Computed values

compound & space group & system & experiment & functional & result \\
\hline
Li$_2$ZnSiO$_4$ (lithium zinc silicate) & Pc, monoclinic & - & - & DD-r2SCANH with spin-orbit coupling & bandgap difference (lowest direct − fundamental, DD-r2SCANH) 0.15 eV \\
Cs2BaI4 & Imma & no spin & Cs2BaI4 (phase not stated): density = 4.5 g/cm³ (Eu-doped) & DFT (PBE) & ρ$_{calc}$ 3.21 g/cm³; cohesive energy per atom 2.88 eV per atom \\
alpha-barium pentafluoroaluminate & - & - & - & DFT (r2SCAN) & r2SCAN high-frequency relative permittivity 2.17 \\
elpasolite cesium sodium yttrium fluoride & - & - & - & hybrid DFT (HSE06) & magnetic moment 0.00 μ_B/atom \\
Sr2LaTaO6 & I4/m & - & - & DFT (r2SCAN) & magnetic moment 0.00 μ_B/atom \\
SrGa$_2$ (strontium digallide) & P6/mmm, hexagonal & - & - & DFT (r2SCAN) & heat of formation -0.60 eV per atom \\
KAlC & P4/nmm, tetragonal & - & - & DFT (r2SCAN) & heat of formation 0.10 eV per atom \\
NaAlTe$_2$ & I4/mcm, tetragonal & - & - & hybrid DFT (HSE06) & heat of formation -0.81 eV per atom \\
Ba(PF$_6$)$_2$ (barium hexafluorophosphate) & P-1, triclinic & - & - & rev-vdW-DF2 & volume 13.7 Å3/atom \\
W$_2$CoNiSi$_2$ & C2/m, monoclinic & - & - & DFT (r2SCAN) & ρ$_{calc}$ 12.42 g/cm³; formation energy with respect to competing phases 33 meV/atom; cohesive energy per atom 6.14 eV per atom; D(E$_F$) 0.49 per eV per atom \\
Cs$_3$RbTe$_4$ & P-6m2, hexagonal & - & - & hybrid DFT (HSE06) & calculated direct band gap 1.68 eV \\
PrSeCl & Pnma & - & - & DFT (PBE) & volume 25.0 Å3/atom \\
V$_2$WI$_{12}$ & P-31m, trigonal & - & - & r2SCAN+rVV10 & heat of formation -0.42 eV per atom \\
CsRbNa2O2 & P4/nmm & - & - & DFT (r2SCAN) & magnetic moment 0.00 μ_B/atom \\
MgSn2F6 & Fdd2 & - & - & DFT (r2SCAN) & magnetic moment 0.00 μ_B/atom \\
BaPt$_3$Ga$_4$ & P4/mmm, tetragonal & non-spin-polarized & - & DFT (r2SCAN) & heat of formation -0.77 eV per atom \\
PbNi$_2$F$_6$ & Fm-3m, cubic & - & - & DFT (PBE) & calculated direct band gap 1.48 eV \\
VCl2 & Pnnm & - & - & DFT (r2SCAN) & volume 20.9 Å3/atom \\
Fe$_2$GeSe$_4$ & P-42m, tetragonal & - & Fe2GeSe4 (orthorhombic, Pnma): density = 5.42 g/cm³ (X-ray density) & DFT (r2SCAN) & ρ$_{calc}$ 4.97 g/cm³; formation energy with respect to competing phases 21 meV/atom; cohesive energy per atom 3.68 eV per atom; D(E$_F$) 0.03 per eV per atom \\
BaZrF6 & Fm-3m & - & - & hybrid DFT (HSE06) & calculated direct band gap 9.16 eV \\
ScNiB$_4$ & Cmmm, orthorhombic & - & - & PBEsol, Reuss's bound at 300 K & Reuss-averaged bulk modulus at 300 K (PBEsol) 210.9 GPa \\
MnPd$_2$F$_6$ & R3, rhombohedral & - & - & hybrid DFT (HSE06) & calculated direct band gap 3.24 eV; ρ$_{calc}$ 4.67 g/cm³ \\
SnGeS$_3$ & P2$_1$/c, monoclinic & - & - & r2SCAN+rVV10 & magnetic moment 0.00 μ_B/atom \\
Bi$_2$Ge$_2$Te$_2$Se$_3$ & P-3m1, trigonal & - & - & r2SCAN+D4 & ρ$_{calc}$ 6.63 g/cm³; D(E$_F$) 0.016 per eV per atom \\